Ta at a Cu site of the [001] Σ5 (310) symmetric tilt grain boundary in θ-CuAl₂, solute coverage of one atom per 0.91 nm² by DFT (PBEsol) (remark: not checked against measurements; a lower, rearranged form isn't counted; may depend strongly on the coverage) => Rice-Wang change in work of separation per solute atom, solute at its most stable site on either fracture surface (negative if embrittling) -0.13 eV
ordered Hf₀.₅Zr₀.₅O₂ [#7], W_Hf–Oᵢ, polar orthorhombic phase, Hf and Zr in alternate (001) planes, charge -2, spin 1, about C1 symmetry, nucleus: O with 1 W at 2.08 Å, 2 Zr at 2.13 to 2.30 Å and 1 Hf at 2.24 Å, 2.08 Å from the atom with the most spin by r²SCAN on HSE06 geometries => electric quadrupole interaction constant eQV_zz/h of O-17 -2.76 MHz, Voronoi spin population of the atom 0.064 electrons